First-principles data

Si-doped (11-24)[1-100] symmetric tilt grain boundary in hcp Ru, interstitially segregated, 1.55 solute atoms per square nanometre by DFT (r2SCAN) → closest Si-Ru approach 2.28 Å, Bader partial charge on the Si solute 0.95 e, increase in normal expansion over the pure, solute-free grain boundary 0.14 Å